{"compound": "W at the Σ5 (210)[001] symmetric tilt grain boundary in fcc Rh", "system": "one solute atom per 0.81 nm²", "method": "r2SCAN meta-GGA", "remark": "not checked against measurements; the host has moments that may be an artifact", "surface segregation energy from a substitutional site in bulk Rh, solute at its most stable site on either fracture surface (negative if bound) [eV]": -0.28}